DFT results

| Crystal | Symmetry | Case | Functional | Remark | Result |
|---|---|---|---|---|---|
| cubic diamond (C) | - | Be-vacancy complex (V_C–Be_C), charge -3, spin 1/2, about Cs symmetry, nucleus: C with 4 C at 1.52 to 1.56 Å, 1.52 Å from the atom with the most spin, mean of 2 alike | PBEsol on HSE06 geometries | not a gapped ground state in this method | isotropic ¹³C hyperfine coupling constant -8.56 MHz; anisotropic ¹³C HFC A_aniso (A∥ = A_iso + 2A_aniso) 0.65 MHz; spin density integrated over the atom's Voronoi cell 0.000 electrons |
| 4H-SiC | P63mc | Be on C's site, 4H polytype, charge -1, spin 1/2, on the quasi-cubic site of C, about Cs symmetry, nucleus: C with 4 Si at 1.88 to 1.92 Å, 3.08 Å from the atom with the most spin, mean of 2 alike | HSE | - | isotropic ¹³C hyperfine coupling constant 27.6 MHz; anisotropic ¹³C HFC A_aniso (A∥ = A_iso + 2A_aniso) 8.46 MHz; spin density integrated over the atom's Voronoi cell 0.080 electrons; s-orbital spin population in the atom's PAW sphere 0.005 electrons; p-projected spin magnetization within the atom's PAW sphere 0.045 electrons |